Computed values

r²SCAN-D4//ωB97X-D3(BJ) gives gaseous Hf(OMe)4(OH2) (name: aquatetramethoxohafnium) (remark: not checked against measurements) a vertical ionization energy of 8.46 eV and an adiabatic ionization energy of 8.13 eV.
r²SCAN-D4//ωB97X-D3(BJ) gives gaseous ZrCl3(NHMe) (name: trichloro(methylamido)zirconium) (remark: not checked against measurements) a vertical ionization energy of 9.39 eV, an adiabatic ionization energy of 8.79 eV, a vertical electron affinity of 0.48 eV, an adiabatic electron affinity of 0.94 eV and an anion vertical detachment energy of 1.46 eV.
CCSD(T)//ωB97X-D3(BJ) gives gaseous SiMe3(vinyl) (name: vinyltrimethylsilane) (remark: not checked against measurements) a vertical ionization energy of 9.94 eV and an adiabatic ionization energy of 9.31 eV.
CCSD(T)//ωB97X-D3(BJ) predicts that gaseous AlMe(SiH3) (name: methyl(silyl)aluminium) (remark: not checked against measurements) has a vertical ionization energy of 7.04 eV, an adiabatic ionization energy of 6.21 eV, a vertical electron affinity of 0.96 eV, an adiabatic electron affinity of 1.42 eV and an anion vertical detachment energy of 1.76 eV.
r²SCAN-D4//ωB97X-D3(BJ) predicts that gaseous SiF2ClBr (name: bromochlorodifluorosilane) (remark: this method's mean absolute error is over its lab check's limit) has a vertical ionization energy of 11.38 eV.
r²SCAN-D4//ωB97X-D3(BJ) gives gaseous TiCpH (name: (cyclopentadienyl)hydridotitanium) (remark: not checked against measurements) a vertical ionization energy of 6.59 eV, an adiabatic ionization energy of 6.54 eV and a vertical electron affinity of 0.44 eV.
PBE0-D3(BJ)//ωB97X-D3(BJ) gives gaseous GeCl(OH)2 (name: chlorodihydroxogermanium) (remark: not checked against measurements) a vertical ionization energy of 9.22 eV, an adiabatic ionization energy of 8.02 eV, a vertical electron affinity of 1.95 eV, an adiabatic electron affinity of 2.95 eV and an anion vertical detachment energy of 3.81 eV.
CCSD(T)//ωB97X-D3(BJ) predicts that gaseous SH(OMe) (name: hydrido(methoxo)sulfur) (remark: not checked against measurements) has a vertical ionization energy of 9.61 eV, an adiabatic ionization energy of 8.89 eV, an adiabatic electron affinity of 0.19 eV and an anion vertical detachment energy of 2.18 eV.
B2GP-PLYP-D3(BJ)//ωB97X-D3(BJ) gives gaseous NbO2Br (name: bromodioxoniobium) (remark: not checked against measurements; spin-contaminated) a vertical ionization energy of 11.39 eV.
B2GP-PLYP-D3(BJ)//ωB97X-D3(BJ) predicts that gaseous Pt(OH) (name: hydroxoplatinum) (remark: not checked against measurements) has a vertical ionization energy of 9.38 eV, an adiabatic ionization energy of 9.27 eV, a vertical electron affinity of 1.89 eV, an adiabatic electron affinity of 1.91 eV and an anion vertical detachment energy of 1.97 eV.
ωB97M-V//ωB97X-D3(BJ) gives gaseous NbBr (name: niobium monobromide) (remark: not checked against measurements) a vertical ionization energy of 7.22 eV, an adiabatic ionization energy of 7.12 eV and a vertical electron affinity of 0.98 eV.
B2GP-PLYP-D3(BJ)//ωB97X-D3(BJ) predicts that gaseous TaF4(NH2) (name: amidotetrafluorotantalum) (remark: not checked against measurements) has a vertical ionization energy of 11.31 eV, an adiabatic ionization energy of 9.99 eV, a vertical electron affinity of 0.16 eV, an adiabatic electron affinity of 0.69 eV and an anion vertical detachment energy of 1.32 eV.
CCSD(T)//ωB97X-D3(BJ) predicts that gaseous GeMeBr3 (name: tribromo(methyl)germane) (remark: not checked against measurements) has a vertical ionization energy of 10.56 eV, an adiabatic ionization energy of 10.02 eV, a vertical electron affinity of 0.27 eV, an adiabatic electron affinity of 1.51 eV and an anion vertical detachment energy of 2.94 eV.
ωB97M-V//ωB97X-D3(BJ) predicts that gaseous Nb(NtBu)H3 (name: (tert-butylimido)trihydridoniobium) (remark: not checked against measurements) has a vertical ionization energy of 9.74 eV, an adiabatic ionization energy (the cation is rearranged) of 7.46 eV, a vertical electron affinity of 0.59 eV, an adiabatic electron affinity of 1.11 eV and an anion vertical detachment energy of 1.45 eV.
PBE0-D3(BJ)//ωB97X-D3(BJ) gives gaseous PH(NMe2) (name: (dimethylamido)hydridophosphorus) (remark: not checked against measurements) a vertical ionization energy of 6.92 eV, an adiabatic ionization energy of 6.81 eV, a vertical electron affinity of 0.05 eV, an adiabatic electron affinity of 0.62 eV and an anion vertical detachment energy of 1.05 eV.
B2GP-PLYP-D3(BJ)//ωB97X-D3(BJ) predicts that gaseous Ag(Me-amd) (name: (N,N'-dimethylacetamidinato)silver) (remark: not checked against measurements) has a vertical ionization energy of 6.91 eV, an adiabatic ionization energy of 6.73 eV, a vertical electron affinity of 0.53 eV, an adiabatic electron affinity (the anion is rearranged) of 0.93 eV and an anion vertical detachment energy (the anion is rearranged) of 1.58 eV.
PBE0-D3(BJ)//ωB97X-D3(BJ) predicts that gaseous IrF2Cl2 (name: dichlorodifluoroiridium) (remark: not checked against measurements) has a vertical ionization energy of 11.25 eV, a vertical electron affinity of 4.17 eV, an adiabatic electron affinity of 4.32 eV and an anion vertical detachment energy of 4.53 eV.
B2GP-PLYP-D3(BJ)//ωB97X-D3(BJ) predicts that gaseous SnF(OH) (name: fluoro(hydroxo)tin) (remark: not checked against measurements) has a vertical ionization energy of 10.72 eV, an adiabatic ionization energy of 10.29 eV, a vertical electron affinity of 0.54 eV, an adiabatic electron affinity of 0.73 eV and an anion vertical detachment energy of 0.84 eV.
r²SCAN-D4//ωB97X-D3(BJ) gives gaseous AsOCl3 (name: trichlorooxoarsenic) (remark: not checked against measurements) a vertical ionization energy of 11.11 eV, an adiabatic ionization energy of 10.53 eV, a vertical electron affinity of 1.56 eV, an adiabatic electron affinity of 3.02 eV and an anion vertical detachment energy of 4.11 eV.
PBE0-D3(BJ)//ωB97X-D3(BJ) gives gaseous AgCl(PMe3) (name: chloro(trimethylphosphine)silver) (remark: not checked against measurements) a vertical ionization energy of 8.86 eV and an adiabatic ionization energy of 8.49 eV.
PBE0-D3(BJ)//ωB97X-D3(BJ) predicts that gaseous OPh (name: phenoxyl radical) (remark: not checked against measurements) has a vertical ionization energy of 8.81 eV, a vertical electron affinity of 2.05 eV and an anion vertical detachment energy of 2.19 eV.
ωB97M-V//ωB97X-D3(BJ) predicts that gaseous Li(allyl) (name: (allyl)lithium) (remark: not checked against measurements) has a vertical ionization energy of 6.90 eV and an adiabatic ionization energy of 6.49 eV.
ωB97M-V//ωB97X-D3(BJ) gives gaseous POI (name: iodooxophosphorus) (remark: not checked against measurements) a vertical ionization energy of 10.00 eV, an adiabatic ionization energy of 9.55 eV, a vertical electron affinity of 1.38 eV, an adiabatic electron affinity of 1.72 eV and an anion vertical detachment energy of 1.93 eV.
CCSD(T)//ωB97X-D3(BJ) predicts that gaseous In(allyl) (name: (allyl)indium) (remark: not checked against measurements; a structure keeps a stray imaginary mode) has a vertical ionization energy of 7.49 eV, an adiabatic ionization energy of 6.94 eV, a vertical electron affinity of 0.13 eV and an adiabatic electron affinity of 0.18 eV.
CCSD(T)//ωB97X-D3(BJ) gives gaseous AlH2(SiMe3) (name: dihydrido(trimethylsilyl)aluminium) (remark: not checked against measurements) a vertical ionization energy of 8.88 eV, an adiabatic ionization energy of 8.02 eV, a vertical electron affinity of 0.42 eV, an adiabatic electron affinity of 0.69 eV and an anion vertical detachment energy of 1.22 eV.
B2GP-PLYP-D3(BJ)//ωB97X-D3(BJ) gives gaseous SiEt2Cl2 (name: dichlorodiethylsilane) (remark: not checked against measurements) a vertical ionization energy of 10.25 eV and an adiabatic ionization energy of 9.55 eV.
r²SCAN-D4//ωB97X-D3(BJ) predicts that gaseous Ru(PhEt)(cod) (name: (1,5-cyclooctadiene)(ethylbenzene)ruthenium) (remark: not checked against measurements) has a vertical ionization energy of 6.61 eV and an adiabatic ionization energy of 6.06 eV.
PBE0-D3(BJ)//ωB97X-D3(BJ) gives gaseous SnCl2(OiPr) (name: dichloro(isopropoxo)tin) (remark: not checked against measurements) a vertical ionization energy of 8.93 eV, a vertical electron affinity of 2.83 eV, an adiabatic electron affinity of 3.70 eV and an anion vertical detachment energy of 4.27 eV.
r²SCAN-D4//ωB97X-D3(BJ) predicts that gaseous AlHI2 (name: hydridodiiodoaluminium) (remark: this method's mean absolute error is over its lab check's limit) has a vertical ionization energy of 9.31 eV.
B2GP-PLYP-D3(BJ)//ωB97X-D3(BJ) predicts that gaseous CoHF (name: fluorohydridocobalt) (remark: not checked against measurements) has a vertical ionization energy of 11.28 eV and an adiabatic ionization energy of 10.72 eV.
PBE0-D3(BJ)//ωB97X-D3(BJ) gives gaseous Nb(NtBu)Cl3 (name: (tert-butylimido)trichloroniobium) (remark: not checked against measurements) a vertical ionization energy of 9.65 eV, an adiabatic ionization energy of 9.14 eV, a vertical electron affinity of 1.07 eV, an adiabatic electron affinity of 1.60 eV and an anion vertical detachment energy of 2.10 eV.
r²SCAN-D4//ωB97X-D3(BJ) predicts that gaseous SeCl(NEtMe) (name: chloro(ethylmethylamido)selenium) (remark: not checked against measurements) has a vertical ionization energy of 8.39 eV, an adiabatic electron affinity (the anion is in loosely held pieces) of 1.73 eV and an anion vertical detachment energy (the anion is in loosely held pieces) of 3.55 eV.